Calculated properties

[PBE0@PBE] cubic Li₂S, uniaxially strained by -1% along [111]: theoretical band gap Eg = 4.96 eV